{"compound": "short-circuited TaC(111)/ZrO₂(001)/TaC(111) capacitor with a polar Pca2_1 film and Ta-terminated electrodes", "system": "t = 8 cation layers, B1 TaC strain-matched to the film, abrupt monodomain model, P = 0 for cubic fluorite, P pointing from the first layer to the last", "method": "r2SCAN+rVV10", "remark": "not checked against measurements", "average Bader charge of the cations in cation plane 1 [e]": 2.36, "average Bader charge of the cations in cation plane 2 [e]": 2.67, "average Bader charge of the cations in cation plane 3 [e]": 2.68, "average Bader charge of the cations in cation plane 4 [e]": 2.68, "average Bader charge of the cations in cation plane 5 [e]": 2.68, "average Bader charge of the cations in cation plane 6 [e]": 2.68}